r²SCAN predicts that an unsupported (001) film with a thickness of 1.23 nm, made of PdSi (palladium monosilicide) in Pnma, no. 62 (16 atomic layers, both faces Si-terminated and cut 0.73 Å above the next Pd layer) (remark: not checked against measurements) has a per-atom excess energy E_exc vs. bulk (0 K) of 0.255 eV atom⁻¹ and an effective surface energy γ_eff at 0 K (excess energy per nominal area) of 1.69 J m-2.

RPBE on rescaled r2SCAN geometries predicts that a free-standing 0.45 nm thick (100) film of OsAl in Pm-3m (3 atomic layers, both faces Al-terminated) (remark: not checked against measurements; the relaxation wasn't fully converged) has an energy per atom relative to the bulk crystal at 0 K (excess atoms referenced to Al metal) of 0.391 eV atom⁻¹ and an excess energy normalised by nominal surface area (T = 0 K, extra atoms referred to aluminum metal) of 1.02 J m-2.

RPBE on rescaled r2SCAN geometries gives a free-standing 0.61 nm diameter [100] nanowire of RhSi in Pnma (12 atoms per repeat, as Rh6Si6) (remark: not checked against measurements) a per-atom excess energy E_exc vs. bulk (0 K) of 0.984 eV atom⁻¹ and an effective surface energy γ_eff at 0 K (excess energy per nominal area) of 1.73 J m-2.

PBEsol on rescaled r2SCAN geometries gives an unsupported (100) film with a thickness of 1.83 nm, made of intermetallic Al2Sc in Fd-3m, no. 227 (19 atomic layers, both faces Al-terminated) (remark: not checked against measurements) an energy per atom relative to the bulk crystal at 0 K (excess atoms referenced to Al metal) of 0.180 eV atom⁻¹ and an excess energy normalised by nominal surface area (T = 0 K, extra atoms referred to aluminum metal) of 1.47 J m-2.

r²SCAN predicts that an unsupported Ø 1.15 nm nanowire with [100] axial orientation, made of PtAl2 (platinum dialuminide) in Fm-3m, no. 225 (36 atoms per repeat, as Al24Pt12) (remark: not checked against measurements; partly reconstructed from the ideal cut) has a per-atom excess energy E_exc vs. bulk (0 K) of 0.618 eV atom⁻¹ and an effective surface energy γ_eff at 0 K (excess energy per nominal area) of 1.67 J m-2.

PBEsol on rescaled r2SCAN geometries gives an unsupported (01-11) film with a thickness of 0.47 nm, made of Ta2N (ditantalum nitride) in P-3m1, no. 164 (6 atomic layers, both faces Ta-terminated and cut 0.18 Å above the next N layer) (remark: not checked against measurements) a per-atom excess energy E_exc vs. bulk (0 K) of 0.768 eV atom⁻¹ and an effective surface energy γ_eff at 0 K (excess energy per nominal area) of 2.17 J m-2.

PBEsol on rescaled r2SCAN geometries predicts that an unsupported Ø 0.97 nm nanowire with [2-1-10] axial orientation, made of Re (rhenium) in P6_3/mmc, no. 194 (14 atoms per repeat) (remark: not checked against measurements) has a per-atom excess energy E_exc vs. bulk (0 K) of 1.362 eV atom⁻¹ and an effective surface energy γ_eff at 0 K (excess energy per nominal area) of 3.64 J m-2.

RPBE on rescaled r2SCAN geometries predicts that an unsupported (110) film with a thickness of 2.91 nm, made of OsSi (osmium monosilicide) in Pm-3m, no. 221 (14 atomic layers) (remark: not checked against measurements) has a per-atom excess energy E_exc vs. bulk (0 K) of 0.089 eV atom⁻¹ and an effective surface energy γ_eff at 0 K (excess energy per nominal area) of 1.60 J m-2.

r²SCAN predicts that an unsupported (11-20) film with a thickness of 0.41 nm, made of intermetallic Cu2Al3 in P-3m1, no. 164 (2 atomic layers) (remark: not checked against measurements) has a per-atom excess energy E_exc vs. bulk (0 K) of 0.500 eV atom⁻¹ and an effective surface energy γ_eff at 0 K (excess energy per nominal area) of 1.13 J m-2.